Simulation summary

[LDA] RhSnPb (Ima2): calculated E_g = 0.00 eV
[OFR2] SrZn2Al2, (100) film, about 8 Å thick (on the ordered crystal's own axes): calculated E_g = 0.00 eV